DFT results

RbTl2MnBr6 [P1]; r2SCAN+U+rVV10; hole mass along an axis tilted 13° from [11−1] 1.4 m0; hole mass along an axis tilted 12° from [111] 3.6 m0; hole effective mass at 8° from the b axis 5.8 m0
La3SbAsN [P21/m]; r2SCAN+rVV10; ⟨q_Bader⟩(La) 1.68 e; ⟨q_Bader⟩(Sb) -1.70 e; ⟨q_Bader⟩(As) -1.69 e; ⟨q_Bader⟩(N) -1.66 e
GaIrLaCa [Amm2]; r2SCAN meta-GGA; electronic density of states at the Fermi level N(EF) 0.62 per eV per atom
RhNiTiMg [F-43m]; r2SCAN meta-GGA; ε2^inter(3 eV) 17; ε2^inter(5 eV) 7.8
ScCsGeSe3 [P2_1/m]; r2SCAN meta-GGA; r2SCAN Eg w/o SOC 1.24 eV
Mo2Ni6Cu [P42/mnm]; r2SCAN meta-GGA; Drude plasma frequency 2.02 eV; √⟨v_F²⟩ 1.86 ×10⁵ m/s; resistivity–mean free path product (ρλ) 25.2 ×10⁻¹⁶ Ω m²; lowest Drude plasma frequency 1.80 eV; maximum Drude plasma frequency 2.39 eV; ρλ along the most favorable axis 17.4 ×10⁻¹⁶ Ω m²
Bi6Sc5Ca [C2/m]; r2SCAN+rVV10; Sc 3d orbital occupancy per atom 1.7; occupied Sc 3d band center relative to the Fermi level -1.61 eV; Bi 6s orbital occupancy per atom 1.7; occupied Bi 6s band center relative to the Fermi level -10.49 eV; Bi 6p orbital occupancy per atom 4.1; occupied Bi 6p band center relative to the Fermi level -1.95 eV
AlMn4GeC2 [P-6m2]; r2SCAN meta-GGA; perceptual lightness L* 78; a* value 1; b* 6; chroma in the CIE L*a*b* colour space 6
Ba6As2PCl3 [C2/m]; r2SCAN with spin–orbit coupling; valence-band spin splitting 0.00 meV; VB spin-splitting coefficient α 0.00 eV Å; conduction-band spin splitting 0.00 meV; spin-splitting parameter α of the conduction band 0.00 eV Å
Cs2NaMn(CN)6 [P21/c]; r2SCAN meta-GGA; average spin moment ms per Mn site including the moments it induces 2 μ_B
PuSrGe [P4/nmm]; r2SCAN meta-GGA; atomic volume 29.4 Å^3/atom
Ru2NbMg [Fm-3m]; r2SCAN meta-GGA; atomic volume 15.1 Å^3/atom
CrN [F-43m]; r2SCAN meta-GGA; position of the reflectivity dip 570 nm; reflectivity at the bottom of the spectral dip 49 %
Cs3SbCl2F6 [C2/m]; r2SCAN meta-GGA; closest Sb–F contact distance 1.90 Å; closest Cs–F contact distance 3.17 Å; closest Cs–Cl contact distance 3.29 Å
C15 ZrV2 [Fd-3m]; r2SCAN meta-GGA; mean Bader basin volume V_Bader of Zr 16.8 Å3; mean Bader basin volume V_Bader of V 17.1 Å3
W3Ni2Ir2 [Cmmm], 193Ir Mössbauer spectrum; r2SCAN meta-GGA; δ(Ir) relative to metallic Ir 0.87 mm/s
Rh4LaO8 [C2/m]; r2SCAN meta-GGA; degree of transport spin polarisation -100 %
ZnIr4Sc5 [P4/mmm]; r2SCAN meta-GGA; atomic volume 16.9 Å^3/atom
AlInBaTe4 [P4/nbm]; r2SCAN+rVV10; effective hole mass parallel to the ab plane 0.83 m0; effective hole mass along the crystallographic c axis 1.1 m0
Sr3CaAl8 [R3m]; r2SCAN meta-GGA; mean Bader basin volume V_Bader of Sr 19.4 Å3; mean Bader basin volume V_Bader of Ca 15.2 Å3; mean Bader basin volume V_Bader of Al 25.2 Å3
AlAuCuZr [P6_3mc]; r2SCAN meta-GGA; mean imaginary part of the interband dielectric function from 800 to 2500 nm 20
LiO8 [R-3m]; r2SCAN meta-GGA; O 2p orbital occupancy per atom 3.9; occupied O 2p band center relative to the Fermi level -6.23 eV
Pd2NbHf3 [P4/mmm]; r2SCAN meta-GGA; computed band gap 0.00 eV
BeYRbTe3 [Cmcm]; r2SCAN+rVV10; E_above_hull 40 meV/atom; E_coh 3.98 eV atom⁻¹; ρ_calc 4.77 g/cm3; formation energy E_f calculated with spin–orbit coupling (SOC) -1.211 eV atom⁻¹